formula  symmetry  system  theory  remark  ΔE$_{sub}$ [eV]
PdPtNi$_{2}$Ge$_{2}$  P4mm, tetragonal  point defect Cu$_\text{Pd}$, substituted fraction x = 1/4  DFT-PBEsol  -  1.30
TaMo2CrN2  P4mm  O substituting for N (next to 4 Cr, 1 Mo and 1 Ta), 1 in 8  DFT-PBEsol  -  -1.43
MoPt$_{3}$Ru$_{3}$Ta  P$\bar{6}$m2  Ag substituting for Ru, 1 out of 9  r²SCAN+rVV10  doubtful: it includes the strain energy of another functional's geometry  1.16
Nb2Ni9Cu  P4/mmm  Co substituting for Cu, 1 in 4  r²SCAN+rVV10  -  0.19
tricobalt nitride (Co$_{3}$N)  P6$_{3}$22, hexagonal  point defect Br$_\text{N}$, substituted fraction x = 1/6  DFT-HSE06  doubtful: the cell isn't fully relaxed  1.32
FeSi-type PdAl  -  point defect Nb$_\text{Al}$, substituted fraction x = 1/16  MS2  doubtful: it includes the strain energy of another functional's geometry  1.87
thallium hexafluorogermanate (Tl$_{2}$GeF$_{6}$)  Fm$\bar{3}$m, cubic  point defect O$_\text{F}$, substituted fraction x = 1/24  SevenNet-0 (machine-learned potential)  -  2.67
SrScPO  Pmc2$_{1}$, orthorhombic  point defect Cl$_\text{O}$, substituted fraction x = 1/8  MACE-MPA-0 (machine-learned potential)  -  3.13
tantalum disulphide (TaS$_{2}$)  R$\bar{3}$m, rhombohedral  point defect F$_\text{S}$ (site 1 of 2), substituted fraction x = 1/16  SevenNet-l3i5 (machine-learned potential)  doubtful: it includes the strain energy of another functional's geometry  -1.88
Te  P3121  Sn substituting for Te, 1 in 27  DFT-HSE06  doubtful: it includes the strain energy of another functional's geometry  0.56
RhAl$_{3}$  P4$_{2}$/mnm, tetragonal  point defect Fe$_\text{Rh}$, substituted fraction x = 1/8  LAK  doubtful: it includes the strain energy of another functional's geometry  2.14
La3Pd5Si  C2/m  Pt substituting for Pd (12-fold site), 1 in 20  WC  doubtful: it includes the strain energy of another functional's geometry  -0.43
AuAs$_{2}$F$_{12}$  P$\bar{1}$, triclinic  point defect Se$_\text{F}$ (site 5 of 6), substituted fraction x = 1/24  r²SCAN+D3(BJ)  -  2.59
AlB3N4  P-43m  Ga substituting for B, 1 in 12  DFT-r2SCAN  -  1.67
chalcopyrite cadmium tin diarsenide  -  point defect Mo$_\text{Sn}$, substituted fraction x = 1/8  DFT-HSE06  doubtful: it includes the strain energy of another functional's geometry  1.61
ilmenite-type magnesium metasilicate  -  point defect Pd$_\text{Mg}$, substituted fraction x = 1/8  DFT-HSE06  doubtful: it includes the strain energy of another functional's geometry  6.24